Calculated properties

| formula | symmetry | functional | result |
|---|---|---|---|
| Co5Ni | P-62m | DFT (PBEsol) | electron phonon coupling lambda (carriers by spin, minority) 0.53; transport electron phonon coupling (carriers by spin, minority) 0.55 |
| YSc4O | Cmcm | DFT (r2SCAN) | electron phonon coupling lambda 0.45; three lowest branches share of lambda 21 %; superconducting temperature 0.63 K; superconducting temperature anisotropic 0.90 K; superconducting temperature by McMillan's formula 0.74 K; superconducting temperature by Allen and Dynes formula 0.75 K |
| CaNi2Si2 | I4/mmm | DFT (r2SCAN) | electron phonon coupling lambda 0.34; three lowest branches share of lambda 43 %; superconducting temperature 0.00 K; superconducting temperature anisotropic 0.00 K; Sommerfeld coefficient with phonon enhancement 8.5 mJ/(K² mol of formula units); states of both spins at Fermi level 0.54 per eV per atom |
| Ba3Ge2N2 | P2_1/m | DFT (r2SCAN) | electron phonon coupling lambda 0.23; three lowest branches share of lambda 7 %; superconducting temperature 0.00 K; superconducting temperature anisotropic 0.00 K; Sommerfeld coefficient with phonon enhancement 3.9 mJ/(K² mol of formula units); states of both spins at Fermi level 0.19 per eV per atom |
| ordered W0.25Mo0.75 | Fm-3m | PBEsol + SOC | electron phonon coupling lambda 0.38; three lowest branches share of lambda 24 %; superconducting temperature 0.28 K; superconducting temperature anisotropic 0.37 K; superconducting temperature by McMillan's formula 0.31 K; superconducting temperature by Allen and Dynes formula 0.32 K |
| Ti6C2N | P4_2/mnm | DFT (r2SCAN) | electron phonon coupling lambda 0.37; three lowest branches share of lambda 7 %; superconducting temperature 0.31 K; superconducting temperature anisotropic 0.37 K; superconducting temperature by McMillan's formula 0.35 K; superconducting temperature by Allen and Dynes formula 0.36 K |
| CuAuSn | I4/mmm | PBEsol + SOC | electron phonon coupling lambda 0.45; three lowest branches share of lambda 40 %; superconducting temperature 0.32 K; superconducting temperature anisotropic 0.36 K; superconducting temperature by McMillan's formula 0.38 K; superconducting temperature by Allen and Dynes formula 0.39 K |
| Y5SiS4 | I4/m | DFT (r2SCAN) | electron phonon coupling lambda 0.35; three lowest branches share of lambda 10 %; superconducting temperature 0.12 K; superconducting temperature anisotropic 0.14 K; superconducting temperature by McMillan's formula 0.14 K; superconducting temperature by Allen and Dynes formula 0.14 K |
| Nb15Ru | Pm-3m | DFT (r2SCAN) | electron phonon coupling lambda 1.03; three lowest branches share of lambda 17 %; superconducting temperature 11 K; superconducting temperature anisotropic 10 K; superconducting temperature by McMillan's formula 11 K; superconducting temperature by Allen and Dynes formula 11 K |
| Y2AgAu3Al4 | P-4m2 | DFT (r2SCAN) | electron phonon coupling lambda 0.40; three lowest branches share of lambda 20 %; superconducting temperature 0.23 K; superconducting temperature anisotropic 0.26 K; superconducting temperature by McMillan's formula 0.28 K; superconducting temperature by Allen and Dynes formula 0.29 K |
| permingeatite (Cu3SbSe4) | - | DFT (r2SCAN) | electron phonon coupling lambda 0.21; three lowest branches share of lambda 18 %; superconducting temperature 0.00 K; superconducting temperature anisotropic 0.00 K; Sommerfeld coefficient with phonon enhancement 5.4 mJ/(K² mol of formula units); states of both spins at Fermi level 0.24 per eV per atom |
| Heusler MgNi2Sn | - | DFT (r2SCAN) | electron phonon coupling lambda 0.33; three lowest branches share of lambda 54 %; superconducting temperature 0.00 K; superconducting temperature anisotropic 0.14 K; Sommerfeld coefficient with phonon enhancement 5.9 mJ/(K² mol of formula units); states of both spins at Fermi level 0.47 per eV per atom |